Simulation summary

Q: What does rVV10 give for the Cd_Cu defect in CoCuF₆ (C2/m) (1 of 4 replaced)?
A: The density of electronic states g(E) within roughly 0.4 eV on either side of the Fermi level is 0.453 states/eV per atom, the spin polarization near the Fermi level is -85.92 %, the total magnetization of the cell is 7 Bohr magnetons and the largest atomic spin magnetic moment is 0.778 Bohr magnetons.